Calculated properties

hexagonal InGa3Se4 (space group #186) by r2SCAN+rVV10 => density 5.17 g/cm³, energy above competing phases 19 meV/atom, cohesive energy 3.47 eV/atom
orthorhombic Sr2SnO4 (space group #55) by DFT (r2SCAN) => density 5.73 g/cm³, energy above competing phases 36 meV/atom, cohesive energy 5.21 eV/atom
tetragonal TiGaAl2 (space group #139) by DFT (r2SCAN) => density 4.56 g/cm³, energy above competing phases -2 meV/atom, cohesive energy 4.12 eV/atom, states at Fermi level 0.36 per eV per atom
rhombohedral CuHf4N3 (space group #166) by r2SCAN+rVV10 => density 13.02 g/cm³, energy above competing phases 88 meV/atom, cohesive energy 7.14 eV/atom, states at Fermi level 0.25 per eV per atom